{"formula": "CaAuSn", "sg": "Imm2", "xc": "r2SCAN", "unscreened Drude plasma energy [eV]": 3.50, "lowest of the three principal unscreened plasma energies [eV]": 3.24, "first (lowest) plasmon energy [eV]": 11.57, "solar absorptance of an opaque sample [%]": 49, "light transmittance τv of a 10 nm layer [%]": 21, "bandwidth of hyperbolic dispersion [eV]": 0.00}